Computed values

Compound	Symmetry	Method	Remark	Result
rhodium(III) bromide	C2/m	HSE06	-	theoretical least direct gap 2.64 eV
Tl-1212 (TlBa$_2$CaCu$_2$O$_7$)	-	r²SCAN+rVV10	-	highest plasma frequency of any direction 2.94 eV; difference between the highest and the lowest plasma frequency 2.33 eV
ordered Na$_{0.5}$Li$_{2.5}$Sb	R3m	r2SCAN	without LO-TO splitting	highest zone-center phonon frequency 390 cm⁻¹
Ba2FeTaO6	R-3m	r2SCAN	-	hole mass in the heaviest direction 1.87 mₑ; holes' distance to the next band at their edge 0.00 eV; electrons' least distance to the next band, among the states near their edge 0.04 eV; holes' least distance to the next band, among the states near their edge 0.00 eV